Calculated properties

Cu(100), with half a layer of Cl in fourfold hollows (c(2×2)), reaction Cl* + BuSH → SBu* + HCl (BuSH = butanethiol), 1.01 nm² supercell; r²SCAN+rVV10; Bader charge of the reacting Cl atom at the transition state: -0.45 e; Bader charge of the reacting S atom at the transition state: -0.40 e; Bader charge of the reacting H atom at the transition state: 0.35 e
isolated system of one neutral lithium atom and one neutral gallium atom, zero of energy at infinitely separated atoms, lowest electronic state obtained; scalar-relativistic ωB97M-V (remark: not checked against measurements); interaction energy (0.3 Å apart): 771.1 eV; interaction energy (0.35 Å apart): 531.5 eV; interaction energy (0.4 Å apart): 383.3 eV; interaction energy (0.45 Å apart): 285.5 eV; interaction energy (0.5 Å apart): 216.7 eV; interaction energy (0.6 Å apart): 127.2 eV
clean Si(001)-2×1 (4-dimer supercell), reaction SiH2Cl2(g) → SiHCl2* + H* (dissociative adsorption) at the two atoms of one dimer (bare Si and bare Si), 1.18 nm² surface cell; transition-state theory on r²SCAN+rVV10 (remark: this method missed its lab check on barriers; a barrierless path may exist); log10 of the rate constant of crossing the barrier in s⁻¹ (from the adsorbed state, 800 °C): 10.9; log10 of the rate constant of crossing the barrier in s⁻¹ (from the adsorbed state, 1000 °C): 11.2
adsorbed silver cluster of 3 atoms on clean GaAs(110), lowest-energy isomer identified, without surface reaction; PBEsol (remark: the same calculation in r2SCAN+rVV10 missed its lab check); binding energy per atom against isolated adatoms (positive if bound): 0.46 eV; energy to detach one atom as an isolated adatom: 0.48 eV; energy per atom relative to the bulk metal: 0.74 eV; binding energy per atom against free atoms (positive if bound): 2.34 eV
O(ads) on Ru(0001) predosed with O to 5.9 atoms per nm², surface cell area 1.02 nm²; rev-vdW-DF2; net Bader charge on the adsorbate: -0.78 e; work function change on adsorption: 0.16 eV; highest harmonic wavenumber of the adsorbate: 510 cm-1
4H-SiC, Mn substitutional on Si (Mn$_{\mathrm{Si}}$), 4H polytype, charge 0, spin 3/2, on the hexagonal site of Si, about C3v symmetry, nucleus: Si with 4 C at 1.88 to 1.89 Å, 3.09 Å from the atom with the most spin, mean of 6 alike; DD-PBE0 on HSE06 geometries (remark: may be spin-contaminated; the isotropic part lacks core polarization); isotropic ²⁹Si hyperfine coupling a: -9.93 MHz; axial ²⁹Si hyperfine coupling b (A∥ = a + 2b): -0.75 MHz
phosphorus replacing one aluminum atom in the outermost layer of the (110) surface of CoAl terminated by aluminum and cobalt; rev-vdW-DF2; height of P above the clean surface's top atoms: -0.18 Å; displacement of P from the lattice site: 0.18 Å; distance from P to the nearest Co: 2.32 Å; Bader charge of P: -0.51 e; largest displacement of a host atom: 0.14 Å
Mo in place of one Si atom 2.1 Å below the Ru/Si-terminated CsCl-type RuSi(110) surface; rev-vdW-DF2; height of Mo above the clean surface's top atoms: -1.96 Å; displacement of Mo from the lattice site: 0.14 Å; distance from Mo to the nearest Ru: 2.44 Å; distance from Mo to the nearest Si: 2.85 Å; Bader charge of Mo: 0.90 e; largest displacement of a host atom: 0.13 Å
wurtzite AlN doped with O (6.25% of anion sites), charge-compensated by cation vacancies (2.08% of cation sites), epitaxial (0001) film, in-plane biaxial strain of -3%, Al$_{47}$N$_{45}$O$_3$ supercell; LDA (remark: not checked against measurements); lattice constant a: 2.997 Å; lattice constant c: 5.019 Å
orthorhombic Si$_2$ON$_2$ (Cmc2$_1$, orthorhombic), Nb substitutional on Si (Nb$_{\mathrm{Si}}$); DD-RSH-CAM (remark: this method missed its lab check on levels); zero phonon line (electron capture at charge +1): 4.13 eV; relaxation energy (electron capture at charge +1): 0.98 eV; mean phonon energy (electron capture at charge +1): 116 meV; lower bound on the Huang Rhys factor (electron capture at charge +1): 8.4; classical barrier to nonradiative capture (electron capture at charge +1): 2.55 eV; emission peak if radiative (electron capture at charge +1): 3.15 eV
monoclinic Ga$_2$O$_3$, W substitutional on Ga (W$_{\mathrm{Ga}}$), on Ga bonded to 6 O at 2.00 Å on average, magnetization 0 μB per cell at charge +3 and 1 μB per cell at charge +2; DD-r²SCAN (remark: the host also self-traps holes; such values missed their lab check); vertical emission energy if radiative (hole capture at charge +2): 1.30 eV; vertical photoionization energy (hole release from charge +3): 3.70 eV
isolated system of one neutral gallium atom and one neutral niobium atom, lowest electronic state found, unrestricted calculation; scalar-relativistic r²SCAN; net number of unpaired spins (0.3 Å apart): 0.00; net number of unpaired spins (0.35 Å apart): 0.00; net number of unpaired spins (0.4 Å apart): 0.00; net number of unpaired spins (0.45 Å apart): 0.00; net number of unpaired spins (0.5 Å apart): 0.00; net number of unpaired spins (0.6 Å apart): 2